{"compound": "GeSeCl2", "space_group": "Pnna", "method": "r2SCAN+rVV10 shifted to the HSE06 gap", "static refractive index n(0)": 1.99, "optical dielectric constant": 3.96, "real refractive index (589 nm)": 2.06, "optical birefringence (λ → ∞)": 0.109, "589 nm birefringence": 0.134, "V-number": 18}